When eta-AuSn4 (Ccce, orthorhombic) is calculated with r²SCAN, the computed SOC-corrected band gap is 0.00 eV. We ran r²SCAN on the lanthanum rhodium silicide La2Rh2Si (C2/c, monoclinic) and found that its shortest Rh–Si distance is 2.49 angstrom and its shortest La–Rh distance is 2.97 angstrom. We ran r2SCAN+rVV10 on C22H12Br2N2O2 (Pc, monoclinic) and found that its mean atoms-in-molecules (AIM) charge on C is 0.03 e, its mean atoms-in-molecules (AIM) charge on H is 0.06 e, its mean atoms-in-molecules (AIM) charge on O is -0.40 e, its mean atoms-in-molecules (AIM) charge on N is -0.26 e and its mean atoms-in-molecules (AIM) charge on Br is -0.01 e. We ran r²SCAN on Y6P5Te (C2/m, monoclinic) and found that its free-carrier plasma energy without interband screening is 3.26 eV, its lowest plasmon energy is 1.01 eV, its width of the transparent region above the plasmon frequency is 0.55 eV, its total solar absorptance of an opaque surface is 65 %, its visible light transmission (VLT) through a 10 nm film is 42 % and its spectral extent of optical hyperbolicity is 0.00 eV.